DD-PBE0 on HSE06 geometries predicts that a defect pair of a Zr-for-Hf substitution and a Ti-for-Hf substitution in m-hafnium(IV) oxide (charge +1, spin 1/2, about C1 symmetry, nucleus: O with 1 Zr at 2.03 Å and 2 Hf at 2.07 to 2.15 Å, 2.75 Å from the atom with the most spin) has a ¹⁷O A_iso of -5.94 MHz, an axial component of the ¹⁷O hyperfine tensor, (A∥ − A_iso)/2 of -6.78 MHz, a ¹⁷O quadrupolar coupling constant CQ of 0.88 MHz and a spin density integrated over the atom's Voronoi cell of 0.038 electrons.
ωB97M-V/SMD//B3LYP-D4 predicts that HCl-induced Ti–O bond scission in Ti(OSiH₃)₂(OH)-OSiH₃ (a cluster representing titanium silicate) in water (3 additional explicit water molecules, 1 M preassociated etchant, incoming ligand binds to the metal first) (remark: this method missed its lab check; the metal has fewer neighbors than in many solids, so may react far more easily than its film; the metal may hold too few waters; ωB97M-V's barriers on metals are below measured ones; forms with a further bridge, which can be much lower, were left out) has a gas-phase electronic energy term in the Gibbs free energy barrier ΔG‡ at 25 °C of 9.5 kJ/mol, an implicit solvation contribution to the free energy barrier at 25 °C of 44.9 kJ/mol, a zero-point energy contribution to the Gibbs free energy of activation at 25 °C of -3.1 kJ/mol, a thermal enthalpy correction to ΔG‡ (excluding ZPE) at 25 °C of -3.2 kJ/mol and a ΔG‡ − ΔH‡ at 25 °C (entropic term, −TΔS‡) of 8.2 kJ/mol.
harmonic transition-state theory on optB88-vdW//rev-vdW-DF2 predicts that the reaction SiCl₃OC(CH₃)(CHC(CH₃)(O))* ⟶ acac* + SiCl₃* on a ScSi(010) slab terminated by Sc and Si (cell axes ordered c < a < b) (acac: acetylacetonate) (remark: the same calculation in rev-vdW-DF2 missed its lab check on barriers; the path may rise further; it probably has a faster way to split; only an estimate, as no saddle converged) has a log10 of the reverse rate constant in s⁻¹ at 300 °C, per site at unit coverages of -4.6 and a log10 of the probability of reaction per surface impingement from the gas at 300 °C of 0.0.
LAK on r²SCAN geometries predicts that an O atom (bonded to 3 In and 1 Zn; 3.24 Å from the defect) at interstitial H (charge -1; as a hydroxyl; nearest metals Zn at 2.4 Å, In at 2.7 Å, In at 3.1 Å, Ga at 3.1 Å and Ga at 3.2 Å) in amorphous oxide with a metal composition of In:Ga:Zn = 4:1:1 (remark: such values missed their lab check; a learned potential made the glass; it may ionize in a larger cell; metals trap two of the electrons, and in HSE06 such forms are almost never as stable as charge +1; includes a lasting rearrangement of the glass) has a C_Q(¹⁷O) of -2.29 MHz.
HSE06 on r²SCAN geometries predicts that an O atom (bonded to 1 In and 2 Ga; 3.90 Å from the defect) at an O vacancy holding one H (charge +1; as H on metal; the missing O was bonded to 3 Ga; nearest metals Ga at 1.5 Å, Ga at 1.9 Å, Ga at 3.4 Å, Ga at 3.6 Å and Ga at 3.6 Å) in amorphous In-Ga oxide (In:Ga = 1:5) (remark: such values missed their lab check; a learned potential made the glass; includes a lasting rearrangement of the glass) has a C_Q(¹⁷O) of 5.98 MHz.
r²SCAN+rVV10 gives a 3-atom Bi cluster on bare Si(100), with buckled dimers (p(2×2)) (lowest heaped or upright form) a minimum Bi-Bi interatomic distance in the cluster of 2.98 Å, a shortest distance to a surface Si atom of 2.76 Å, a net spin magnetisation of the cluster by Hirshfeld partitioning of 0.9 μB and an adhesion energy of the cluster to the support, without cluster relaxation energy (positive = attractive) of 5.24 eV.
harmonic transition-state theory on optB88-vdW//rev-vdW-DF2 predicts that Al(N(CH₃)₂)(CH₃)* ⟶ Al(CH₃)* + N(CH₃)₂* over the Al termination of D023-type ZrAl₃(110) (remark: the same calculation in rev-vdW-DF2 missed its lab check on barriers) has a log10(kf/s⁻¹) at 200 °C of 5.6, a log10(kf/s⁻¹) at 300 °C of 6.9, a log10(kf/s⁻¹) at 400 °C of 7.9 and a log10 of the reverse rate constant in s⁻¹ at 300 °C, per site at unit coverages of 6.5.
PBEsol (partly with r²SCAN force constants) + T-matrix and Boltzmann transport gives Mn on a lattice site in diamond-cubic germanium (neutral charge state, spin magnetic moment 3 μB) (remark: the same calculation in r2SCAN missed its lab check; leaves out scattering by the defect's spin or reorientation; from a small supercell, whose images affect the defect strongly; the host's gap nearly or wholly closes in this functional) a concentration of defects at which the phonon thermal conductivity at 300 K falls by 10% of 3.8e+18 cm^-3 and a concentration of defects at which the phonon thermal conductivity at 300 K falls by 50% of 8.3e+19 cm^-3.